r²SCAN+D3(BJ) run on CuAcTeO6 (11-20) surface (P312, #149), 7.8 Å film (remark: doubtful: it includes the strain energy of another functional's geometry) finished: E_surf = 1.4 J/m²
r²SCAN+SOC run on Cu3Sn intermetallic (P6_3/mmc, #194), (11-20)-oriented surface, 11.0 Å film (remark: doubtful: it includes the strain energy of another functional's geometry) finished: E_surf = 1.1 J/m²
BEEF-vdW run on titanium arsenide Ti2As (I4/mmm, #139), (001)-oriented surface, 21.1 Å film finished: E_surf = 1.6 J/m²
r2SCAN run on YbPdPb intermetallic (P-62m, #189), (10-10)-oriented surface, 20.3 Å film finished: E_surf = 1.0 J/m²
r²SCAN+SOC run on Mg3Sc4Hf (P4/mmm), (110) surface, 6.8 Å film (remark: doubtful: it includes the strain energy of another functional's geometry) finished: E_surf = 1.2 J/m²
WC run on Nb4Ru intermetallic (C2/m, #12), (100)-oriented surface, 12.9 Å film (remark: doubtful: it includes the strain energy of another functional's geometry) finished: E_surf = 3.2 J/m²
r2SCAN run on calcium manganese fluoride CaMnF6 (C2/m, #12), (010)-oriented surface, 5.7 Å film finished: E_surf = 0.6 J/m²
PET-MAD-S 1.6 (machine-learned potential) run on Ag3InSn2 intermetallic (Cmcm, #63), (010)-oriented surface, 8.5 Å film finished: E_surf = 0.7 J/m²
HSE06 run on strontium indium phosphide SrInP (P4/nmm, #129), (100)-oriented surface, 4.3 Å film (remark: doubtful: it includes the strain energy of another functional's geometry) finished: E_surf = 0.7 J/m²
LDA run on manganese iron germanide MnFe2Ge (F-43m, #216), (110)-oriented surface, 6.0 Å film (remark: doubtful: it includes the strain energy of another functional's geometry) finished: E_surf = 2.6 J/m²
HSE06 run on rhodium platinum germanide RhPtGe2 (Pmn2_1, #31), (010)-oriented surface, 11.1 Å film (remark: doubtful: it includes the strain energy of another functional's geometry) finished: E_surf = 2.2 J/m²
SCAN+rVV10 run on calcium nickel silicide CaNi4Si2 (P4_2/mnm, #136), (001)-oriented surface, 9.0 Å film (remark: doubtful: it includes the strain energy of another functional's geometry) finished: E_surf = 2.2 J/m²